First-principles data

According to r²SCAN molecular dynamics, one impact of a neutral 25 eV Ar atom on rearranged form of amorphous SiO2 with F (incident along the normal, aimed at a point 0.1 Å from the middle of the widest gap between the top atoms, on a line that passes 1.84 Å from F 0.5 Å below the top and 1.56 Å from O 1.2 Å below the top, slab at 0 K, depths below the host's highest atom, negative above it) (remark: the total energy wasn't well conserved; one trajectory, not a mean; a learned potential made the glass) has a gain in potential energy (at 1.2 fs) of -0.02 eV, a gain in potential energy (at 7.1 fs) of 0.08 eV, a gain in potential energy (at 13 fs) of 0.81 eV, a gain in potential energy (at 19.2 fs) of 3.17 eV, a gain in potential energy (at 25.8 fs) of 4.80 eV and a gain in potential energy (at 32.8 fs) of 3.22 eV.
According to r²SCAN molecular dynamics, the recoil ejection of Cl from the surface of Cl-passivated 2×1 Si(100) surface with each dimer atom capped by a single Cl (kick 50° from the outward normal at a random open azimuth to the Cl atom, which has 1 Cl-Si bond to the surface and is outermost, 1.18 nm² cell at 0 K, one trajectory after a recoil of 5.899 eV) has a gain in potential energy (at 193.04 fs) of 4.35 eV.
According to r²SCAN molecular dynamics, one impact of a neutral 8 eV He atom on bare W(100) (incident along the normal, on a line that passes 1.45 Å from W at the top and 1.70 Å from W at the top, slab at 0 K, depths below the host's highest atom, negative above it) (remark: one trajectory, not a mean) has a gain in potential energy (at 0.7 fs) of 0.06 eV, a gain in potential energy (at 4 fs) of 0.22 eV, a gain in potential energy (at 7.4 fs) of 0.63 eV, a gain in potential energy (at 10.9 fs) of 1.61 eV, a gain in potential energy (at 14.9 fs) of 4.08 eV and a gain in potential energy (at 20.4 fs) of 5.88 eV.
At the r²SCAN molecular dynamics level, the recoil ejection of Br from the surface of initially bare monoclinic HfO2(-111), then modified (O replaced by 2 Br: 3.1 per nm²) (kick along the outward normal to the Br atom, which has 1 Br-Hf bond to the surface and is outermost, 1.31 nm² cell at 0 K, one trajectory after a recoil of 4.961 eV) (remark: the fragment may still share charge with the slab where its flight was stopped) shows a gain in potential energy (at 15.94 fs) of 0.69 eV, a gain in potential energy (at 33.5 fs) of 1.59 eV, a gain in potential energy (at 51.5 fs) of 2.23 eV, a gain in potential energy (at 72.5 fs) of 2.72 eV and a gain in potential energy (at 93.49 fs) of 2.97 eV.
At the r²SCAN molecular dynamics level, the recoil ejection of F from the surface of pristine TiN(100) after an uptake of 5.6 F atoms nm⁻² (kick along the outward normal to the F atom, which has 1 F-Ti bond to the surface and is outermost, 0.71 nm² cell at 0 K, one trajectory after a recoil of 6.625 eV) (remark: the fragment may still share charge with the slab where its flight was stopped) shows a gain in potential energy (at 6.85 fs) of 1.47 eV, a gain in potential energy (at 14.96 fs) of 3.09 eV, a gain in potential energy (at 23.1 fs) of 4.06 eV, a gain in potential energy (at 34.72 fs) of 4.78 eV and a gain in potential energy (at 47.89 fs) of 5.03 eV.
According to r²SCAN molecular dynamics, the recoil ejection of O from the surface of uncovered ($\bar{1}$11) face of ZrO$_2$ in the monoclinic phase (kick along the outward normal to the O atom, which has 3 O-Zr bonds to the surface and lies 0.45 Å below the highest atom, 1.33 nm² cell at 0 K, one trajectory after a recoil of 10.53 eV) has a gain in potential energy (at 56.19 fs) of 9.04 eV and a gain in potential energy (at 70.68 fs) of 9.19 eV.
According to r²SCAN molecular dynamics, the recoil ejection of GeH from the surface of Si0.5Ge0.5(100), with OH on each dimer's Si and H on its Ge, on alternate sides of the row (kick along the outward normal to the group GeH as a whole, which has 1 Ge-Ge and 2 Ge-Si bonds to the surface and whose Ge lies 2.12 Å below the highest atom, 1.22 nm² cell at 0 K, one trajectory after a recoil of 8.166 eV) has a gain in potential energy (at 11.8 fs) of 0.92 eV, a gain in potential energy (at 23.8 fs) of 2.60 eV, a gain in potential energy (at 38.8 fs) of 4.22 eV, a gain in potential energy (at 57.32 fs) of 4.49 eV, a gain in potential energy (at 82.86 fs) of 5.85 eV and a gain in potential energy (at 112.17 fs) of 5.76 eV.
According to r²SCAN molecular dynamics, one impact of a neutral 14 eV Ar atom on graphite(0001) surface (incident at 45° from the normal, on a line that passes 1.26 Å from C at the top and 0.43 Å from C at the top, slab at 0 K, depths below the host's highest atom, negative above it) (remark: one trajectory, not a mean) has a gain in potential energy (at 148.1 fs) of 3.44 eV.
According to r²SCAN molecular dynamics, one impact of a neutral 14.3 eV Xe atom on clean (111) surface of platinum (incident at 45° from the normal, on a line that passes 1.17 Å from Pt at the top and 1.94 Å from Pt at the top, slab at 0 K, depths below the host's highest atom, negative above it) (remark: one trajectory, not a mean) has a gain in potential energy (at 1.3 fs) of -0.07 eV, a gain in potential energy (at 16.5 fs) of -0.11 eV, a gain in potential energy (at 30.6 fs) of -0.10 eV, a gain in potential energy (at 44.8 fs) of 0.07 eV, a gain in potential energy (at 59.1 fs) of 0.63 eV and a gain in potential energy (at 74 fs) of 2.98 eV.
At the r²SCAN molecular dynamics level, one impact of a neutral 50 eV Ar atom on rearranged amorphous Si$_3$N$_4$ with F and NH (incident along the normal, on a line that passes 1.77 Å from H 0.7 Å above the top and 1.30 Å from N at the top, slab at 0 K, depths below the host's highest atom, negative above it) (remark: the total energy wasn't well conserved; one trajectory, not a mean; a learned potential made the glass) shows a gain in potential energy (at 230.9 fs) of 19.50 eV and a gain in potential energy (at 312 fs) of 15.60 eV.
According to r²SCAN molecular dynamics, one impact of a neutral 5 eV H atom on MoS$_2$ (monolayer) (incident along the normal, on a line that passes 1.44 Å from S at the top and 1.89 Å from S at the top, slab at 0 K, depths below the host's highest atom, negative above it) (remark: one trajectory, not a mean) has a gain in potential energy (at 0.3 fs) of -0.05 eV, a gain in potential energy (at 2.3 fs) of -0.08 eV, a gain in potential energy (at 4.3 fs) of -0.15 eV, a gain in potential energy (at 6.3 fs) of -0.23 eV, a gain in potential energy (at 8.3 fs) of 0.27 eV and a gain in potential energy (at 10.5 fs) of 0.55 eV.
At the r²SCAN molecular dynamics level, one impact of a neutral 25 eV Cl atom on clean (110) surface of molybdenum (incident along the normal, on a line that passes 0.87 Å from Mo at the top and 0.84 Å from Mo 2.1 Å below the top, slab at 0 K, depths below the host's highest atom, negative above it) (remark: one trajectory, not a mean) shows a gain in potential energy (at 32.2 fs) of 4.57 eV, a gain in potential energy (at 42.2 fs) of 5.21 eV, a gain in potential energy (at 51 fs) of 3.61 eV, a gain in potential energy (at 59.6 fs) of 4.80 eV, a gain in potential energy (at 68.5 fs) of 7.67 eV and a gain in potential energy (at 113.3 fs) of 13.45 eV.
At the r²SCAN molecular dynamics level, one impact of a neutral 25 eV Ar atom on clean (0001) surface of ruthenium (incident along the normal, aimed at a point 0.1 Å from the highest Ru atom, on a line that passes 0.10 Å from Ru at the top and 1.48 Å from Ru 2.0 Å below the top, slab at 0 K, depths below the host's highest atom, negative above it) (remark: one trajectory, not a mean) shows a gain in potential energy (at 41.8 fs) of 6.90 eV, a gain in potential energy (at 53.3 fs) of 9.89 eV, a gain in potential energy (at 64.5 fs) of 7.54 eV, a gain in potential energy (at 75.5 fs) of 10.14 eV and a gain in potential energy (at 121.4 fs) of 14.30 eV.
At the r²SCAN molecular dynamics level, one impact of a neutral 25 eV Ar atom on initially bare Cu(111), after adding 9.1 Cl per nm² (incident along the normal, on a line that passes 0.30 Å from Cu 0.5 Å below the top and 1.30 Å from Cu 2.5 Å below the top, slab at 0 K, depths below the host's highest atom, negative above it) (remark: one trajectory, not a mean) shows a gain in potential energy (at 1.2 fs) of -0.06 eV, a gain in potential energy (at 7.1 fs) of -0.03 eV, a gain in potential energy (at 13 fs) of 0.11 eV, a gain in potential energy (at 19 fs) of 0.62 eV, a gain in potential energy (at 25.1 fs) of 4.81 eV and a gain in potential energy (at 30.8 fs) of 16.23 eV.
At the r²SCAN molecular dynamics level, the recoil ejection of Au from the surface of clean (111) surface of gold (kick along the outward normal to the Au atom, which has 9 Au-Au bonds to the surface and is outermost, 0.87 nm² cell at 0 K, one trajectory after a recoil of 4.587 eV) shows a gain in potential energy (at 252.41 fs) of 3.96 eV and a gain in potential energy (at 330.41 fs) of 4.08 eV.